densified vitreous SiO2, one CO molecule, at one cell's bottleneck, in a ring of 7 Si and 7 O atoms, centred 2.03 Å from the nearest atom of the undisturbed glass, closest contact C to O 2.41 Å, at the transition state; r2SCAN+rVV10 (remark: the glass is a bond-switching model); sum of the net Bader charges of the molecule's atoms: -0.04 e; molecular bond length: 1.142 Å; largest single-atom displacement of the glass network: 0.63 Å; E_strain (glass): 0.88 eV